Cs2PtF6 in P-3m1, (11-20) surface, 9.3 Å film | PET-MAD-S 1.6 (machine-learned potential) | surface energy γ: 0.39 J/m^2
SiS2, gallium incorporated on the silicon sublattice (Ga_Si) in a sheet, 6.25% Ga substitution | r2SCAN meta-GGA | thickness excluding van der Waals radii: 2.694 Å | average distance from the dopant site to its 6 nearest neighbors: 2.419 Å | change in the in-plane area per atom: 0.307 %
Ag5Pd4 in I4/mmm | SOGGA (remark: doubtful: it includes the strain energy of another functional's geometry) | formation enthalpy: -0.02 eV/atom
Ga6PSb5 in Pm, neutral antimony monovacancy (V_Sb) (site 2 of 5), periodic cell with 24 atoms | DFT (PBEsol) | density of states within about 0.4 eV of the Fermi energy: 0.144 states/eV per atom
V2Ta3CN4 in P-6m2, neutral carbon-on-nitrogen antisite (C_N) (next to 6 Ta), periodic cell with 40 atoms | rev-vdW-DF2 | density of states within about 0.4 eV of the Fermi energy: 0.451 states/eV per atom
Ga2InBAs4 in R3m, (11-20) slab, 5.9 Å slab | HSE03 | theoretical energy band gap: 0.53 eV
Al4GaInSb6 in P1, neutral aluminum monovacancy (V_Al) (site 4 of 4), periodic cell with 24 atoms | DFT-LDA | theoretical energy gap between occupied and unoccupied states: 0.000 eV
Ru2Ni2Cu3 in R3m | HISS | theoretical energy band gap: 0.00 eV
Sn3ZrSe8 in P2/m | rVV10 | density of states within about 0.4 eV of the Fermi energy: 0.281 states/eV per atom
KAuTe2 in P4/mbm, (100) surface, 16.1 Å film | DFT (PBEsol) | EA: 4.20 eV
AlCu4Zr in F-43m, silicon incorporated on the aluminum sublattice (Si_Al), 1 out of 4 | DFT (PBEsol) | density of states within about 0.4 eV of the Fermi energy: 0.594 states/eV per atom
Pd2ScMg2 in P-3m1 | DFT (PBEsol) (remark: without LO-TO splitting) | maximum zone-center phonon frequency (no LO-TO splitting): 279 1/cm